Within PBEsol+DMFT, NbWO₄ (I4₁md) is found to have a largest lasting magnetic moment of any d shell in the paramagnetic regime of 0.089 Bohr magnetons, a largest instantaneous d-electron local moment of 1.430 Bohr magnetons and an effective mass enhancement of 1.039.
Within r2SCAN, ordered Hg₀.₂₅Zn₀.₇₅Se (P4̄m2) is found to have a C13 of 51.48 GPa, a C33 of 83.91 GPa, a C44 of 33.06 GPa, a polycrystalline Poisson's ratio ν (Hill average) of 0.323, a vL (polycrystal) of 3.928 km/s and a transverse acoustic velocity vT in polycrystalline form of 2.009 km/s.
CuAu-type InCuS₂ was studied in PET-OMat-S (machine-learned potential), where its GH equals 25.53 GPa, its E_Hill equals 67.76 GPa, its C11 equals 110.9 GPa, its C12 equals 32.33 GPa, its C13 equals 54.39 GPa and its C33 equals 83.52 GPa.
Within MACE-MPA-0 (machine-learned potential), Cd2Sn2SiO8 (C2/m) is found to have a lowest zone-center optical phonon frequency (negative if imaginary) of -257.2 1/cm.
Within PBEsol, Y₂CaO₄ (Fd3̄m) (on the lattice of CaLa2O4) is found to have a polycrystalline Poisson's ratio ν (Hill average) of 0.192, a vL (polycrystal) of 5.573 km/s, a transverse acoustic velocity vT in polycrystalline form of 3.440 km/s and a Debye characteristic temperature from elastic data of 429.4 K.
Within r2SCAN, Ga₅IrLa (P4/mmm) is found to have a V/N of 19.5 A^3/atom.
MgPb2I6 (C2/m) was studied in SCAN0, where its theoretical lowest direct bandgap equals 4.294 eV.
K5CuSb2 (R-3m) was studied in PBEsol, where its V/N equals 34.7 A^3/atom.